According to DFT (r2SCAN), α′-CoFe(110) surface has a surface energy σ of 2.67 J m-2.
At the DFT (r2SCAN) level, GeSeS$_2$(10$\bar{1}$1) surface in R$\bar{3}$ shows a surface energy σ of 0.18 J m-2.